Simulation summary

[RPBE+SOC] PdAu3Sn in P3m1, -2.25% (0001) biaxial strain: DOS within ~0.2 eV of EF = 0.435 states/eV per atom
[PBE] Sc6CdB2Sb in P4/mmm, with the lattice vectors of Sc6InB2Sb: DOS within ~0.2 eV of EF = 0.765 states/eV per atom
[AM05] Ti2NbTa2C5 in R3m: DOS within ~0.2 eV of EF = 0.308 states/eV per atom
[PBE] Sn2FeNbO6 in P4/mmm: DOS within ~0.2 eV of EF = 0.344 states/eV per atom, spin polarisation of the electronic states near the Fermi level = -61.67 %, maximum local spin moment = 2.360 Bohr magnetons
[PBEsol] Ti3In in Pm-3m: DOS within ~0.2 eV of EF = 1.048 states/eV per atom, average vF = 2.166 10⁵ m/s
[PBE+D3] rock-salt lanthanum monoselenide: DOS within ~0.2 eV of EF = 0.516 states/eV per atom, average vF = 8.302 10⁵ m/s
[r²SCAN] manganese sulfide in P63/mmc, at 7.5 gigapascals: DOS within ~0.2 eV of EF = 0.121 states/eV per atom, maximum local spin moment = 3.357 Bohr magnetons [experimental value: MnS (α, Fm-3m) at ambient pressure: ordered moment = 5 μB (for Mn, low temperature, neutron diffraction)]
[r2SCAN+rVV10] PtPd in I41/amd, [001], [110] shear strain component = +3.6%: DOS within ~0.2 eV of EF = 1.850 states/eV per atom, average vF = 2.741 10⁵ m/s
[PBE] Sr2ZrFeO6 in Fm-3m: DOS within ~0.2 eV of EF = 0.370 states/eV per atom, spin polarisation of the electronic states near the Fermi level = -99.99 %, maximum local spin moment = 1.682 Bohr magnetons
[r²SCAN] Co3NiCu3Zn in P-6m2, at 8 gigapascals: DOS within ~0.2 eV of EF = 0.633 states/eV per atom, spin polarisation of the electronic states near the Fermi level = -49.90 %, maximum local spin moment = 1.750 Bohr magnetons
[LAK] CdMnO2 in R-3m (remark: not the ground state; doubtful): DOS within ~0.2 eV of EF = 0.057 states/eV per atom, spin polarisation of the electronic states near the Fermi level = 88.43 %
[r²SCAN] rock-salt zinc telluride in Fm-3m: DOS within ~0.2 eV of EF = 0.431 states/eV per atom, average vF = 6.213 10⁵ m/s
[LDA] Mg2GePBr3 in P4/mmm (remark: doubtful): DOS within ~0.2 eV of EF = 0.123 states/eV per atom
[rSCAN] MnP-type NiSi in Pnma, +2.4% biaxial strain in the (001) plane: DOS within ~0.2 eV of EF = 0.223 states/eV per atom
[PBE] MoVS3Se in P3m1: DOS within ~0.2 eV of EF = 0.336 states/eV per atom, spin polarisation of the electronic states near the Fermi level = -45.61 %, maximum local spin moment = 0.721 Bohr magnetons
[r²SCAN] V2SSe3 in P3m1, with the lattice vectors of Nb2SSe3: DOS within ~0.2 eV of EF = 0.176 states/eV per atom, spin polarisation of the electronic states near the Fermi level = 75.46 %, maximum local spin moment = 1.087 Bohr magnetons